NbSe<sub>6</sub>W<sub>2</sub> in Cm was studied in GFN1-xTB (tight binding), where its calculated band gap equals 0.00 eV.